DFT results

| crystal | space group | method | Im(ñ) of the film at 248 nm | optical constant n of the film at a wavelength of 248 nm |
|---|---|---|---|---|
| monoclinic CClGdN₂ | P2₁/m | r2SCAN with the gap of HSE06, with independent particles | 0.09 | 2.47 |
| NiIrF6 | R-3 | r2SCAN with the gap of HSE06, with independent particles | 0.20 | 1.87 |
| La3Re2O10 | C2/m | r2SCAN with the gap of HSE06, with independent particles | 1.14 | 2.07 |
| Er3AsS2 | Immm | r2SCAN, with independent particles | 1.26 | 2.44 |